Calculated properties

compound, method, remark, result
gas-phase reaction TaCl4(NHEt) → TaCl4 + NHEt, PBE0-D3(BJ), not checked against measurements, "bond dissociation enthalpy, ΔH_298 322.6 kJ mol⁻¹; entropy of reaction, ΔS_rxn (T = 298 K, P = 1 bar) 184 J/(mol K)"
gas-phase reaction MoCl5(NH2) → MoCl5 + NH2, ωB97M(2)//PBE0-D3(BJ), not checked against measurements, "bond dissociation enthalpy, ΔH_298 162.6 kJ mol⁻¹"
gas-phase reaction ZnMe2(NHMe2) → ZnMe2 + HNMe2, r2SCAN-D4//PBE0-D3(BJ), not checked against measurements, "bond dissociation enthalpy, ΔH_298 39.9 kJ mol⁻¹"
the gas-phase reaction Sb(OMe)3 → Sb(OMe)2 + OMe, ωB97M-V//PBE0-D3(BJ), not checked against measurements, "bond dissociation enthalpy, ΔH_298 313.2 kJ mol⁻¹; Gibbs free energy change of the reaction at 298 K and 1 bar 262 kJ mol⁻¹; Gibbs free energy change of the reaction at 500 K and 1 bar 227 kJ mol⁻¹; Gibbs free energy change of the reaction at 700 K and 1 bar 192 kJ mol⁻¹"
the gas-phase reaction SnCl(OiPr)3 → SnCl(OiPr)2 + OiPr, PBE0-D3(BJ), not checked against measurements, "bond dissociation enthalpy, ΔH_298 298.4 kJ mol⁻¹; entropy of reaction, ΔS_rxn (T = 298 K, P = 1 bar) 212 J/(mol K)"
gas-phase reaction SnCl4(C2H4) → SnCl4 + C2H4, ωB97M-V//PBE0-D3(BJ), not checked against measurements; a ligand is only loosely held, "bond dissociation enthalpy, ΔH_298 10.0 kJ mol⁻¹; Gibbs free energy change of the reaction at 298 K and 1 bar -22 kJ mol⁻¹; Gibbs free energy change of the reaction at 500 K and 1 bar -46 kJ mol⁻¹; Gibbs free energy change of the reaction at 700 K and 1 bar -71 kJ mol⁻¹"
gas-phase reaction SiH2Cl2 → SiHCl2 + H, CCSD(T)//PBE0-D3(BJ), -, "bond dissociation enthalpy, ΔH_298 385.7 kJ mol⁻¹"
gas-phase reaction HfF(OH)3 → HfF(OH)2 + OH, r2SCAN-D4//PBE0-D3(BJ), not checked against measurements, "bond dissociation enthalpy, ΔH_298 530.9 kJ mol⁻¹"
gas-phase reaction Se(vinyl)2 → Se(vinyl) + vinyl, r2SCAN-D4//PBE0-D3(BJ), not checked against measurements, "bond dissociation enthalpy, ΔH_298 282.2 kJ mol⁻¹"
the gas-phase reaction Mg(SiH3)2 → Mg(SiH3) + SiH3, CCSD(T)//PBE0-D3(BJ), not checked against measurements, "bond dissociation enthalpy, ΔH_298 246.4 kJ mol⁻¹"
the gas-phase reaction GeMe2(OMe)2 → GeMe(OMe)2 + Me, ωB97M-V//PBE0-D3(BJ), -, "bond dissociation enthalpy, ΔH_298 338.5 kJ mol⁻¹; Gibbs free energy change of the reaction at 298 K and 1 bar 288 kJ mol⁻¹; Gibbs free energy change of the reaction at 500 K and 1 bar 253 kJ mol⁻¹; Gibbs free energy change of the reaction at 700 K and 1 bar 218 kJ mol⁻¹"
gas-phase reaction AlMe2Cl(SMe2) → AlMe2Cl + Me2S, ωB97M-V//PBE0-D3(BJ), this method missed its lab check, "bond dissociation enthalpy, ΔH_298 87.2 kJ mol⁻¹; Gibbs free energy change of the reaction at 298 K and 1 bar 37 kJ mol⁻¹; Gibbs free energy change of the reaction at 500 K and 1 bar 3 kJ mol⁻¹; Gibbs free energy change of the reaction at 700 K and 1 bar -30 kJ mol⁻¹"
gas-phase reaction SbMe2(tBu) → SbMe2 + tBu, PBE0-D3(BJ), -, "bond dissociation enthalpy, ΔH_298 200.6 kJ mol⁻¹; entropy of reaction, ΔS_rxn (T = 298 K, P = 1 bar) 196 J/(mol K)"
gas-phase reaction GaH2F → GaH2 + F, r2SCAN-D4//PBE0-D3(BJ), not checked against measurements, "bond dissociation enthalpy, ΔH_298 548.7 kJ mol⁻¹"
gas-phase reaction MoO2Cl2(NMe3) → MoO2Cl2 + NMe3, PBE0-D3(BJ), this method missed its lab check, "bond dissociation enthalpy, ΔH_298 81.5 kJ mol⁻¹; entropy of reaction, ΔS_rxn (T = 298 K, P = 1 bar) 178 J/(mol K)"
gas-phase reaction SeMeCl → SeMe + Cl, CCSD(T)//PBE0-D3(BJ), -, "bond dissociation enthalpy, ΔH_298 249.8 kJ mol⁻¹"
gas-phase reaction PtCl3 → PtCl2 + Cl, ωB97M(2)//PBE0-D3(BJ), not checked against measurements; spin-orbit coupling is treated only roughly, "bond dissociation enthalpy, ΔH_298 182.7 kJ mol⁻¹"
the gas-phase reaction IrCp(C2H4)2 → IrCp(C2H4) + C2H4, PBE0-D3(BJ), not checked against measurements, "bond dissociation enthalpy, ΔH_298 211.3 kJ mol⁻¹; entropy of reaction, ΔS_rxn (T = 298 K, P = 1 bar) 173 J/(mol K)"
gas-phase reaction PbF3 → PbF2 + F, ωB97M(2)//PBE0-D3(BJ), -, "bond dissociation enthalpy, ΔH_298 136.3 kJ mol⁻¹"
the gas-phase reaction BiMe2(SiMe3) → BiMe2 + SiMe3, r2SCAN-D4//PBE0-D3(BJ), not checked against measurements, "bond dissociation enthalpy, ΔH_298 208.1 kJ mol⁻¹"
gas-phase reaction Zn(OiPr)2 → Zn(OiPr) + OiPr, CCSD(T)//PBE0-D3(BJ), not checked against measurements, "bond dissociation enthalpy, ΔH_298 378.0 kJ mol⁻¹"
gas-phase reaction TiF2(OH)2 → TiF(OH)2 + F, ωB97M-V//PBE0-D3(BJ), -, "bond dissociation enthalpy, ΔH_298 545.2 kJ mol⁻¹; Gibbs free energy change of the reaction at 298 K and 1 bar 505 kJ mol⁻¹; Gibbs free energy change of the reaction at 500 K and 1 bar 478 kJ mol⁻¹; Gibbs free energy change of the reaction at 700 K and 1 bar 451 kJ mol⁻¹"
gas-phase reaction GaMe3(NMe3) → GaMe3 + NMe3, ωB97M(2)//PBE0-D3(BJ), this method missed its lab check, "bond dissociation enthalpy, ΔH_298 89.9 kJ mol⁻¹"
gas-phase reaction MgCp2(PH3) → MgCp2 + PH3, ωB97M-V//PBE0-D3(BJ), not checked against measurements; a ligand is only loosely held, "bond dissociation enthalpy, ΔH_298 6.5 kJ mol⁻¹; Gibbs free energy change of the reaction at 298 K and 1 bar -18 kJ mol⁻¹; Gibbs free energy change of the reaction at 500 K and 1 bar -39 kJ mol⁻¹; Gibbs free energy change of the reaction at 700 K and 1 bar -59 kJ mol⁻¹"
gas-phase reaction AsMe2(iPr) → AsMe2 + iPr, PBE0-D3(BJ), -, "bond dissociation enthalpy, ΔH_298 239.9 kJ mol⁻¹; entropy of reaction, ΔS_rxn (T = 298 K, P = 1 bar) 197 J/(mol K)"
gas-phase reaction Ti(OMe)3(OSiMe3) → Ti(OMe)3 + OSiMe3, CCSD(T)//PBE0-D3(BJ), not checked against measurements, "bond dissociation enthalpy, ΔH_298 482.2 kJ mol⁻¹"
gas-phase reaction CrI → Cr + I, CCSD(T)//PBE0-D3(BJ), -, "bond dissociation enthalpy, ΔH_298 259.0 kJ mol⁻¹"
gas-phase reaction Y(NEt2)3 → Y(NEt2)2 + NEt2, CCSD(T)//PBE0-D3(BJ), not checked against measurements, "bond dissociation enthalpy, ΔH_298 368.8 kJ mol⁻¹"
gas-phase reaction AlMe2(SiMe3) → AlMe2 + SiMe3, ωB97M-V//PBE0-D3(BJ), not checked against measurements, "bond dissociation enthalpy, ΔH_298 293.1 kJ mol⁻¹; Gibbs free energy change of the reaction at 298 K and 1 bar 250 kJ mol⁻¹; Gibbs free energy change of the reaction at 500 K and 1 bar 218 kJ mol⁻¹; Gibbs free energy change of the reaction at 700 K and 1 bar 187 kJ mol⁻¹"
gas-phase reaction Si(nPr)4 → Si(nPr)3 + nPr, PBE0-D3(BJ), -, "bond dissociation enthalpy, ΔH_298 352.9 kJ mol⁻¹; entropy of reaction, ΔS_rxn (T = 298 K, P = 1 bar) 214 J/(mol K)"
gas-phase reaction YCp3(SMe2) → YCp3 + Me2S, ωB97M-V//PBE0-D3(BJ), not checked against measurements, "bond dissociation enthalpy, ΔH_298 65.8 kJ mol⁻¹; Gibbs free energy change of the reaction at 298 K and 1 bar 18 kJ mol⁻¹; Gibbs free energy change of the reaction at 500 K and 1 bar -15 kJ mol⁻¹; Gibbs free energy change of the reaction at 700 K and 1 bar -47 kJ mol⁻¹"
gas-phase reaction HfCl3(OCH2CF3) → HfCl3 + OCH2CF3, r2SCAN-D4//PBE0-D3(BJ), not checked against measurements, "bond dissociation enthalpy, ΔH_298 492.0 kJ mol⁻¹"